First-principles data

r2SCAN predicts that NaMn2(PO4)(P2O7) (C2/c) has a magnetic moment of 0.00 μ_B/atom.
r2SCAN gives Nb3Rh (Pm-3n) a bulk modulus B of 214 GPa.